[transition-state theory on rev-vdW-DF2//r²SCAN+rVV10 (no better than guessing on published processes)] bare Mo(110) versus bare amorphous Al2O3, initial uptake of MoCl5 after the inhibitor aniline (100 Pa; a full layer wherever it stays), under 10 Pa of precursor (remark: this method missed its lab check on sticking probabilities; first steps on ideal surfaces, not a film's selectivity; one patch of a glass that a learned potential made; this approach missed its lab check on selectivity; uptake on bare Al2O3 may be too high): log10 of the uptake rate on Mo(110) over that on bare Al2O3 (400 °C) = -3.4